Experimentally, O7V3 (C2/c) has a density of 3.46 g/cm³ (single crystal, macroscopic density). r²SCAN+D4 predicts that O7V3 [P21/c] has a density of 2.89 g/cm³ and an energy above competing phases of 43 meV/atom.